Computed values

ωB97M-V//ωB97X-D3(BJ) predicts that the gas-phase EI fragmentation pathway RuBr(CO)$_{2}$ + e⁻ → Ru(CO)$_{2}$ + Br⁺ + 2e⁻ (remark: not checked against measurements) has a thermochemical threshold energy at 0 K of 15.13 eV. r2SCAN ΔSCF predicts that an O atom (of a hydroxyl; neighbours In at 2.14 Å (which has 6 O), In at 2.17 Å (6 O), In at 2.20 Å (5 O); H at 1.044 Å; 1.04 Å from the defect) at interstitial H (charge +1; as a hydroxyl; nearest metals In at 2.5 Å, In at 2.6 Å, In at 2.7 Å, In at 2.7 Å and In at 2.7 Å) in amorphous In2O3 (remark: a learned potential made the glass; without the cell's charged background, about 0.2 eV higher per unit of positive charge) has a core-level O 1s binding-energy shift (relative to its element's mean in the defect-free film) of 1.03 eV. HSE06-D3(BJ)//r2SCAN+rVV10 gives the etch step (*Si)SiCl3 + HCl(g) → *SiH + SiCl4(g) (HCl breaking the last Si-Si back bond; once the site has reacted with 2 Cl2) on Cl-terminated Si$_{0.5}$Ge$_{0.5}$(100)-(2×1) surface with one Cl per dimer atom (surface area of 1.22 nm² per cell) (remark: r2SCAN+rVV10 missed its lab check on barriers; a barrierless path may exist; a higher saddle may lie on the way; includes the strain of a crowded layer; one random arrangement of the alloy; other bonds change too; the saddle covers only a later part of the step; the saddle covers only part of the step) a reverse barrier (from the adsorbed products) of 2.85 eV. r2SCAN+rVV10 gives the etch step CHF3(g) → CHF2 (on 1 Cu) + F (on 3 Cu) (CHF3 breaking its C-F bond) on bare Cu(100) (1.01 nm² cell) (remark: not checked against measurements) an adsorption energy before reaction (negative if bound) of -0.24 eV and a reaction energy (from the separated reactants to the product) of -0.30 eV.